According to LDA, In3P2N (I-4m2) has an E_f of -0.09 eV per atom.